Simulation summary

Compound & Space group & Case & Functional & Remark & Result \\
\hline
Re2SSe2Te & P-1 & sheet, 1 layer & rVV10 & - & energy of formation -0.23 eV/atom \\
Fe₃O₄ & I4₁/amd & tin incorporated on the iron sublattice (Sn_Fe) (4-fold site), 1/12 substitution & HISS & - & net spin moment of the cell 50 μB; largest spin moment on one atom 4.223 μB \\
AlGaTe₂ & Cm & - & HSE06+D3(BJ) & doubtful & mean electron mass 0.25 m_e \\
Sc₂InAlN₄ & Cmmm & neutral nitrogen-site vacancy (V_N) (next to 2 Al, 2 In and 2 Sc), 48-atom supercell, referenced to the pure elements & PBEsol & - & defect formation energy 2.24 eV \\
Hf₃SiO₈ & P4̄3m & bismuth incorporated on the silicon sublattice (Bi_Si), 1/4 substitution & PBEsol & - & theoretical widest gap near the Fermi level 2.157 eV; theoretical gap between filled and empty levels 0.185 eV \\
Ni₂InTe & Pbcm & - & r2SCAN & - & volume 17.4 Å³/atom \\
(112̄0) CsYSnCl₆ surface & P312 & t_film = 7.2 Å & MGGAC & - & ionization energy 7.13 eV \\
WAlO₄ & C2/m & vanadium incorporated on the tungsten sublattice, 1/6 substitution & r²SCAN+D3(BJ)-ATM & doubtful: it includes the strain energy of another functional's geometry & substitution energy -0.90 eV \\